Computed values

According to SG4, Sc2RhPd (space group Fm-3m) (remark: without LO-TO splitting) has a top optical phonon of 261 cm⁻¹.
According to DFT (r2SCAN), full-Heusler HfCo$_2$Ga (-1% axial strain in the [111] direction) (remark: without LO-TO splitting) has a top optical phonon of 227 cm⁻¹.
According to DFT (LDA), Ca2CdO3 (space group P-3m1) (on the lattice of Ca2MgO3) (remark: without LO-TO splitting) has a top optical phonon of 573 cm⁻¹.
At the DFT (PBEsol) level, Hf$_2$Nb$_2$N$_3$ (space group #139) (remark: without LO-TO splitting) shows a top optical phonon of 639 cm⁻¹.